Calculated properties

Compound, Space group, Case, Method, r²SCAN adsorption energy of H [eV]
Dy4Sb3, #220, "(211) surface plane, slab: large", r2SCAN, -1.132